## Pb3As2 (R-3m), no spin
r2SCAN+rVV10 results
volume: 28.6 Å³/atom

## Cd2ZnTe2Se (Cmc21)
HSE06+D3 results
magnetic moment: 0.00 μB/atom